DFT (PBEsol) gives a neutral Si antisite on the Ge site in WTaGeSi3 [P4mm, no. 99] (24-site supercell) a density of electronic states g(E) within roughly 0.4 eV on either side of the Fermi level of 0.238 states/eV per atom. HSE06 hybrid DFT predicts that Zn at the Pd position (site 2 of 3) in Zr3Pd4 intermetallic [R-3, no. 148] (1/16 substitution) has a density of electronic states g(E) within roughly 0.4 eV on either side of the Fermi level of 0.519 states/eV per atom. r2SCAN meta-GGA gives As substituting for Bi in Sc2BiO2 [I4/mmm] (1 in 5) a density of electronic states g(E) within roughly 0.4 eV on either side of the Fermi level of 0.130 states/eV per atom. vdW-DF3-opt2 gives ScZn2 [P63/mmc] a density of electronic states g(E) within roughly 0.4 eV on either side of the Fermi level of 0.879 states/eV per atom. HSE06 hybrid DFT gives YHfNi intermetallic [P4/nmm, no. 129] a density of electronic states g(E) within roughly 0.4 eV on either side of the Fermi level of 0.733 states/eV per atom. DFT-LDA gives Ta at the Zr position in CdI2-type ZrTe2 (1/9 substitution) a density of electronic states g(E) within roughly 0.4 eV on either side of the Fermi level of 0.395 states/eV per atom. r2SCAN meta-GGA gives MnRu3Ir2 [P2/m] a density of electronic states g(E) within roughly 0.4 eV on either side of the Fermi level of 0.875 states/eV per atom, a spin polarization around the Fermi energy of 10.74 % and a maximum site-projected spin moment of 3.154 μB. optB88-vdW gives W at the Zr position in Y3Zr2N4 (yttrium zirconium nitride) [P-3m1, no. 164] (1/8 substitution) a density of electronic states g(E) within roughly 0.4 eV on either side of the Fermi level of 0.404 states/eV per atom. SCAN+rVV10 predicts that Bi at the Sb position in BaLaSb (barium lanthanum antimonide) [I4/mmm, no. 139] (1/10 substitution) has a density of electronic states g(E) within roughly 0.4 eV on either side of the Fermi level of 1.047 states/eV per atom. OFR2 predicts that the neutral Ag self-interstitial in Au3Ag2In3 intermetallic [C2/m, no. 12] (24-site supercell) has a density of electronic states g(E) within roughly 0.4 eV on either side of the Fermi level of 0.292 states/eV per atom. r2SCAN meta-GGA gives V11Mo intermetallic [Immm, no. 71] a density of electronic states g(E) within roughly 0.4 eV on either side of the Fermi level of 1.478 states/eV per atom. r2SCAN meta-GGA predicts that Ir at the Nb position in A15 AlNb3 [Pm-3n, no. 223] (1/24 substitution) has a density of electronic states g(E) within roughly 0.4 eV on either side of the Fermi level of 1.059 states/eV per atom. r2SCAN meta-GGA predicts that ZnAgCr4Te2Se6 [R3m, no. 160] has a density of electronic states g(E) within roughly 0.4 eV on either side of the Fermi level of 0.286 states/eV per atom, a spin polarization around the Fermi energy of 41.92 %, a maximum site-projected spin moment of 3.115 μB and an enthalpy of mixing ΔH_mix from the F-43m end members Cr4AgZnTe8 and Cr4AgZnSe8 of 16.43 meV per atom. MS-PBEl predicts that W at the Ti position (next to 1 Rh and 12 Ti) in Ti5Rh intermetallic [P4/mmm, no. 123] (1/20 substitution) has a density of electronic states g(E) within roughly 0.4 eV on either side of the Fermi level of 1.254 states/eV per atom. r2SCAN meta-GGA gives the neutral Ga self-interstitial in Ba4Ga2O (barium gallium oxide) [P2_1/m, no. 11] (28-site supercell) a density of electronic states g(E) within roughly 0.4 eV on either side of the Fermi level of 0.629 states/eV per atom. HISS predicts that La at the Ba position in Ba2SrAu intermetallic [P4/mmm, no. 123] (1/16 substitution) has a density of electronic states g(E) within roughly 0.4 eV on either side of the Fermi level of 0.884 states/eV per atom. HSE06 hybrid DFT gives a neutral Al antisite on the Y site in LaYZnAl intermetallic [F-43m, no. 216] (32-site supercell) a density of electronic states g(E) within roughly 0.4 eV on either side of the Fermi level of 0.558 states/eV per atom. HISS gives a neutral Nb antisite on the Zn site in NbPd6Zn intermetallic [P4/mmm, no. 123] (32-site supercell) a density of electronic states g(E) within roughly 0.4 eV on either side of the Fermi level of 0.234 states/eV per atom. DFT (PBEsol) gives a neutral Cu vacancy in Y2Ni4CuP3 (yttrium nickel copper phosphide) [P-4m2, no. 115] (40-site supercell) a density of electronic states g(E) within roughly 0.4 eV on either side of the Fermi level of 0.517 states/eV per atom. DFT (PBEsol) gives a neutral Li vacancy in LiTi3O6 (lithium titanium oxide) [R3, no. 146] (40-site supercell) a density of electronic states g(E) within roughly 0.4 eV on either side of the Fermi level of 0.439 states/eV per atom, a spin polarization around the Fermi energy of 24.61 %, a net spin magnetic moment per cell of 2.819 μB and a maximum site-projected spin moment of 0.238 μB. HSE06 hybrid DFT predicts that Nb at the Sc position (11-fold site) in Sc4Ir2Au intermetallic [R-3m, no. 166] (1/16 substitution) has a density of electronic states g(E) within roughly 0.4 eV on either side of the Fermi level of 0.376 states/eV per atom. rVV10 gives Nb at the Ta position in HfZrTaS6 (hafnium zirconium tantalum sulfide) [P3m1, no. 156] (1/4 substitution) a density of electronic states g(E) within roughly 0.4 eV on either side of the Fermi level of 0.294 states/eV per atom. r2SCAN meta-GGA gives Au at the Ni position in Fe4NiAl5 intermetallic [P4/mmm, no. 123] (1/4 substitution) (remark: doubtful) a density of electronic states g(E) within roughly 0.4 eV on either side of the Fermi level of 0.451 states/eV per atom, a spin polarization around the Fermi energy of -26.90 %, a net spin magnetic moment per cell of 10.96 μB and a maximum site-projected spin moment of 2.518 μB. OFR2 gives Ga at the In position in Ni3In intermetallic [Pm-3m, no. 221] (1/8 substitution) a density of electronic states g(E) within roughly 0.4 eV on either side of the Fermi level of 0.940 states/eV per atom, a spin polarization around the Fermi energy of -33.80 %, a net spin magnetic moment per cell of 6.244 μB and a maximum site-projected spin moment of 0.307 μB.